DFT results

- Y2Rh3Ge (R-3m, no. 166): DFT (r2SCAN) resistivity times mean free path along worst axis 20.1 ×10⁻¹⁶ Ω m²